Simulation summary

B2 RuGa (space group Pm-3m) (r2SCAN structure) was studied in r2SCAN + Boltzmann transport with a constant mean free path (remark: this method missed its lab check), where its ordinary R_H at 295 K (low-field limit, negative if electron-like) equals 1.45 ×10⁻¹⁰ m³/C.